Simulation summary

Q: What does r2SCAN+rVV10 give for PdGeS<sub>3</sub> (C2/m)?
A: The dE_g/dP is -99.9 meV/GPa, the calculated change in band gap per unit volumetric strain is 2.32 eV, the calculated a<sub>V</sub> (lowest direct gap) is 2.17 eV and the incompressibility K is 23.2 GPa.

Task: estimate the hybrid DFT (HSE06) result for LaAcCuO4 (I4mm).
Answer: magnitude of the largest Cu magnetic moment within atomic spheres 0.68 μB

Q: What does r2SCAN+SOC give for RbCsGeOSe<sub>2</sub> (P-1)?
A: The spin splitting of the valence band is 0.00 meV, the spin-splitting coefficient α<sub>VB</sub> is 0.00 eV Å, the spin splitting Δ<sub>CB</sub> is 0.00 meV and the conduction-band spin-splitting coefficient α is 0.00 eV Å.

Task: estimate the DFT (r2SCAN) result for YbNaF<sub>4</sub> (P1).
Answer: magnetic moment per atom 0.17 μB/atom

Q: What does hybrid DFT (HSE06) give for LiTi2(AsO4)3 (R-3c)?
A: The calculated energy gap is 4.28 eV.

Task: estimate the r2SCAN+U result for RbU(BO3)2 (R-3).
Answer: 15 component of the elastic stiffness tensor in Voigt notation -4.5 GPa

Q: What does DFT (r2SCAN) give for Sn<sub>6</sub>Ru<sub>4</sub>Sc (I-42m)?
A: The interband ε<sub>2</sub> at 3 eV is 16 and the interband ε<sub>2</sub> at 5 eV is 13.

Task: estimate the r2SCAN+rVV10 result for La2GeS (I41/amd).
Answer: lanthanum 5d density of states at the Fermi energy per eV per lanthanum atom 0.17, lanthanum 4f density of states at the Fermi energy per eV per lanthanum atom 0.042, germanium 4s density of states at the Fermi energy per eV per germanium atom 0.001, germanium 4p density of states at the Fermi energy per eV per germanium atom 0.36 and sulfur 3p density of states at the Fermi energy per eV per sulfur atom 0.024

Q: What does DFT (r2SCAN) give for Zn<sub>8</sub>Cu<sub>2</sub>Mn (P-1)?
A: The avg. Bader charge (Mn) is 0.43 e, the avg. Bader charge (Cu) is -0.23 e and the avg. Bader charge (Zn) is 0.00 e.

Q: What does DFT (r2SCAN) give for SnNbTa<sub>4</sub> (C2/m)?
A: The interband ε<sub>2</sub> at 3 eV is 19 and the interband ε<sub>2</sub> at 5 eV is 14.

Q: What does r2SCAN shifted to the HSE06 gap give for Li2YPuF8 (I-4)?
A: The ordinary refractive index at 589 nm is 1.50 and the index of refraction for c-polarized light (589 nm) is 1.52.

Q: What does r2SCAN+U give for MoBaRbF<sub>6</sub> (P-31c)?
A: The conduction-band effective mass is 0.56 m0.

Task: estimate the DFT (r2SCAN) result for Au<sub>2</sub>PtSr<sub>6</sub> (P2<sub>1</sub>/c).
Answer: shortest Sr–Pt distance 2.94 Å and shortest Sr–Au distance 3.18 Å

Q: What does DFT (r2SCAN) give for Sb2(SO4)3 (R-3c)?
A: The EFG tensor eigenvalue V<sub>zz</sub> for Sb is -26.0 ×10²¹ V/m², the (V<sub>xx</sub> − V<sub>yy</sub>)/V<sub>zz</sub> at the Sb site is 0.00, the magnitude of the Sb quadrupole coupling constant is 341 MHz, the highest zero-field quadrupole resonance frequency of the Sb nuclei is 102 MHz, the EFG tensor eigenvalue V<sub>zz</sub> for S is -3.92 ×10²¹ V/m² and the (V<sub>xx</sub> − V<sub>yy</sub>)/V<sub>zz</sub> at the S site is 0.63.

Q: What does DFT (r2SCAN) give for Co<sub>3</sub>Fe<sub>5</sub> (P4/mmm)?
A: The iron 3d density of states at the Fermi energy per eV per iron atom is 0.34 and the cobalt 3d density of states at the Fermi energy per eV per cobalt atom is 0.14.

Q: What does DFT (r2SCAN) give for TiVH4 (P4/mmm)?
A: The calculated energy gap is 0.00 eV.

Q: What does DFT (r2SCAN) give for Zn<sub>2</sub>Sc<sub>6</sub>CN (Fm-3m)?
A: The mean Sc Bader volume is 12.2 Å^3, the mean Zn Bader volume is 34.9 Å^3, the mean C Bader volume is 17.4 Å^3 and the mean N Bader volume is 14.8 Å^3.

Task: estimate the DFT (r2SCAN) result for MgAg2Sb (P4/mmm).
Answer: bulk elastic modulus 74 GPa

Task: estimate the r2SCAN+rVV10 result for Mg<sub>3</sub>Te<sub>2</sub>O<sub>6</sub>Cl<sub>2</sub> (C2/m) (remark: elastically unstable).
Answer: 11 component of the elastic stiffness tensor in Voigt notation 125 GPa, 12 component of the elastic stiffness tensor in Voigt notation 25.9 GPa, 13 component of the elastic stiffness tensor in Voigt notation 31.2 GPa, 22 component of the elastic stiffness tensor in Voigt notation 161 GPa, 23 component of the elastic stiffness tensor in Voigt notation 9.3 GPa and 33 component of the elastic stiffness tensor in Voigt notation 28.3 GPa

Task: estimate the r2SCAN+rVV10 result for C<sub>18</sub>H<sub>14</sub>N<sub>2</sub> (Pc).
Answer: E(VB) − E(VB−1) 0.02 eV

Task: estimate the r2SCAN+U+rVV10 result for MoF<sub>5</sub> (C2/m).
Answer: 11 component of the elastic stiffness tensor in Voigt notation 42.9 GPa, 12 component of the elastic stiffness tensor in Voigt notation 14.2 GPa, 13 component of the elastic stiffness tensor in Voigt notation 5.7 GPa, 22 component of the elastic stiffness tensor in Voigt notation 42.4 GPa, 23 component of the elastic stiffness tensor in Voigt notation 7.8 GPa and 33 component of the elastic stiffness tensor in Voigt notation 30.8 GPa

Task: estimate the DFT (r2SCAN) result for InCa<sub>5</sub> (P4/mmm).
Answer: volume per atom 38.1 Å3/atom

Q: What does DFT (r2SCAN) give for PtCu<sub>2</sub>Er<sub>2</sub>Ba<sub>3</sub>O<sub>10</sub> (C2/m)?
A: The formation energy is -2.44 eV per atom.

Q: What does r2SCAN+rVV10 give for MgBi3 (Imm2)?
A: The wavelength of the dip in R(λ) is 690 nm and the minimum reflectance of the dip is 68 %.

Task: estimate the DFT (r2SCAN) result for Zn<sub>3</sub>Mn<sub>4</sub>Ti<sub>2</sub>C<sub>3</sub> (C2/c).
Answer: volume per atom 12.0 Å3/atom

Task: estimate the r2SCAN+U result for CoZnLa<sub>2</sub>O<sub>6</sub> (R-3).
Answer: conduction-band effective mass 1.40 m0

Q: What does r2SCAN+rVV10 give for C<sub>8</sub>H<sub>4</sub>CuN<sub>2</sub>O<sub>4</sub> (Pnma)?
A: The number of electrons in occupied 2p states per N atom is 3.2, the mean energy of the filled nitrogen 2p states measured from the valence band edge is -6.16 eV, the number of electrons in occupied 1s states per H atom is 0.6 and the mean energy of the filled hydrogen 1s states measured from the valence band edge is -7.33 eV.

Q: What does DFT (r2SCAN) give for AgLi<sub>2</sub>Cl<sub>3</sub> (Fdd2)?
A: The effective electron mass in the a direction is 0.49 m0, the electron effective mass along the b axis is 0.51 m0 and the electron m* (∥ c) is 0.51 m0.

Q: What does DFT (r2SCAN) give for Ni<sub>9</sub>Y<sub>2</sub>Ca (R3m)?
A: The volume per atom is 14.1 Å3/atom.

Task: estimate the DFT (r2SCAN) result for NpScBaO<sub>6</sub> (P-31c).
Answer: E(VB) − E(VB−1) 0.00 eV

Q: What does DFT (r2SCAN) give for BiPd<sub>14</sub>Mn (P4/mmm)?
A: The magnitude of the Bi quadrupole coupling constant is 57.3 MHz and the highest zero-field quadrupole resonance frequency of the Bi nuclei is 9.54 MHz.

Task: estimate the DFT (r2SCAN) result for Au<sub>2</sub>Cu<sub>3</sub>Si (Cm).
Answer: plasma frequency ω<sub>p</sub> 6.49 eV, Fermi velocity v<sub>F</sub> (rms) 9.01 ×10⁵ m/s, ρλ 11.0 ×10⁻¹⁶ Ω m², ω<sub>p</sub>,min 5.85 eV, maximum plasma frequency 7.11 eV and resistivity × MFP along the best axis 9.53 ×10⁻¹⁶ Ω m²